DFT results

## ScInN2 in P4/mmm, (110) surface, 11.5 Å film
HSE06 results
remark: doubtful: the step to a band edge, which was taken from another method's bands, may not hold here
theoretical smallest direct gap: 1.393 eV

## BiSbSeTe2 in No. 10
HSE03 results
theoretical smallest direct gap: 0.343 eV

## AlOCl in No. 59, 2D sheet, 1-layer-thick film
HSE06@PBE results
theoretical smallest direct gap: 7.678 eV

## zinc-blende SiGe in F-43m, (110) surface, 15.7 Å film, hydrogen-capped
PBE0@PBE results
theoretical smallest direct gap: 2.088 eV

## Hf4ZrS10 in C2/m, sheet, 2 layers
LDA results
theoretical smallest direct gap: 0.961 eV

## Y2ScInN4 in No. 166, (11-20) surface, 5.0-Å-thick slab
HSEsol results
theoretical smallest direct gap: 1.103 eV

## HfSSe in No. 156, 2D sheet, 4 monolayers
HSE06 results
theoretical smallest direct gap: 2.298 eV

## Ca4P2O in I4/mmm
PBE results
theoretical smallest direct gap: 1.492 eV